Calculated properties

- rock-salt scandium nitride in Fm-3m, neutral missing scandium atom (v_Sc), simulation box of 32 atoms: AM05 (remark: doubtful: the moment doesn't fit the electron count, so bands are partly filled on this k-mesh) calculated largest eigenvalue gap in the neighborhood of the Fermi level 0.305 eV, calculated energy separation between the highest filled and lowest empty states 0.000 eV; vs lab value: undoped ScN (Fm-3m): band gap 0.9 eV